{"compound": "monoclinic Sr2PtRuO6", "space_group": "C2/m, monoclinic", "method": "HSE06", "calculated VBM–CBM gap [eV]": 0.66}